CHGNet 0.3.0+D3(BJ) (machine-learned potential) gives Ba2TiSnO6 [P4/mmm] a volume of 13.6 Å³ per atom.